Computed values

Formula	Case	Functional	Remark	Result
gaseous HfHCl	name: chlorohydridohafnium	binary-encounter-Bethe (BEB) theory on G0W0 levels//ωB97X-D3(BJ)	not checked against measurements; spin-contaminated	σ_max (total electron-impact ionization) 9.80 Å²; electron energy at which the ionization cross section peaks 58 eV
gaseous CoOF	name: fluorooxocobalt	binary-encounter-Bethe (BEB) theory on G0W0 levels//ωB97X-D3(BJ)	not checked against measurements	σ_max (total electron-impact ionization) 6.23 Å²; electron energy at which the ionization cross section peaks 115 eV
gaseous Zr(MeCp)Me	name: methyl(methylcyclopentadienyl)zirconium	binary-encounter-Bethe (BEB) theory on G0W0 levels//ωB97X-D3(BJ)	not checked against measurements	σ_max (total electron-impact ionization) 25.3 Å²; electron energy at which the ionization cross section peaks 66 eV
gaseous P(SiMe3)Cl2	name: dichloro(trimethylsilyl)phosphine	binary-encounter-Bethe (BEB) theory on G0W0 levels//ωB97X-D3(BJ)	this method missed its lab check	σ_max (total electron-impact ionization) 23.7 Å²
gaseous MgO	name: magnesium monoxide	binary-encounter-Bethe (BEB) theory on Hartree-Fock orbitals with an ωB97M-V threshold	this method missed its lab check; spin-contaminated	σ_max (total electron-impact ionization) 4.46 Å²
gaseous GaCl2(Me-amd)	name: dichloro(N,N'-dimethylacetamidinato)gallium	binary-encounter-Bethe (BEB) theory on Hartree-Fock orbitals with an ωB97M-V threshold	this method missed its lab check	σ_max (total electron-impact ionization) 21.8 Å²
gaseous GaMe2(SiMe3)	name: dimethyl(trimethylsilyl)gallium	binary-encounter-Bethe (BEB) theory on Hartree-Fock orbitals with an ωB97M-V threshold	this method missed its lab check	σ_max (total electron-impact ionization) 21.4 Å²
gaseous AlBr3(py)	name: tribromo(pyridine)aluminium	binary-encounter-Bethe (BEB) theory on G0W0 levels//ωB97X-D3(BJ)	this method missed its lab check	σ_max (total electron-impact ionization) 28.5 Å²
gaseous NiCl2(OMe2)	name: dichloro(dimethyl ether)nickel	binary-encounter-Bethe (BEB) theory on G0W0 levels//ωB97X-D3(BJ)	not checked against measurements	σ_max (total electron-impact ionization) 17.0 Å²; electron energy at which the ionization cross section peaks 84 eV
gaseous Ti(vinyl)Cl3	name: trichloro(vinyl)titanium	binary-encounter-Bethe (BEB) theory on G0W0 levels//ωB97X-D3(BJ)	not checked against measurements	σ_max (total electron-impact ionization) 18.7 Å²; electron energy at which the ionization cross section peaks 71 eV
gaseous YCl2(OSiMe3)	name: dichloro(trimethylsiloxo)yttrium	binary-encounter-Bethe (BEB) theory on Hartree-Fock orbitals with an ωB97M-V threshold	not checked against measurements	σ_max (total electron-impact ionization) 23.1 Å²; electron energy at which the ionization cross section peaks 73 eV
gaseous GeHFCl	name: chlorofluorogermyl radical	binary-encounter-Bethe (BEB) theory on G0W0 levels//ωB97X-D3(BJ)	this method missed its lab check	σ_max (total electron-impact ionization) 7.96 Å²
gaseous SeEtCl	name: chloro(ethyl)selenium	binary-encounter-Bethe (BEB) theory on Hartree-Fock orbitals with an ωB97M-V threshold	this method missed its lab check	σ_max (total electron-impact ionization) 12.7 Å²
gaseous Si(SiH3)	name: (silyl)silicon	binary-encounter-Bethe (BEB) theory on Hartree-Fock orbitals with an ωB97M-V threshold	this method missed its lab check	σ_max (total electron-impact ionization) 8.96 Å²
gaseous MoCl2(NCMe)	name: (acetonitrile)dichloromolybdenum	binary-encounter-Bethe (BEB) theory on G0W0 levels//ωB97X-D3(BJ)	not checked against measurements	σ_max (total electron-impact ionization) 18.7 Å²; electron energy at which the ionization cross section peaks 72 eV
gaseous CF2BrCF2Br	name: 1,2-dibromotetrafluoroethane	binary-encounter-Bethe (BEB) theory on G0W0 levels//ωB97X-D3(BJ)	this method missed its lab check	σ_max (total electron-impact ionization) 15.0 Å²